Compound, Symmetry, Case, Method, Result
ordered LiTa0.5Nb0.5O3, R-3, P = 4 GPa, HSE06@PBE, theoretical bandgap energy 4.90 eV
PbSiCl6, P312, -, MACE-MPA-0+D3(BJ) (machine-learned potential), atomic volume 30.6 Å³ per atom